Nb_6 adsorbed on F-covered α-cristobalite SiO2(101) (4.9 F/nm²), unreacted with the surface by r2SCAN+rVV10 (remark: this method missed its lab check; may include a change of the surface itself; rests on an intact structure that is metastable against reacting with the surface) => ΔE(upright or heaped − flat-lying) -3.12 eV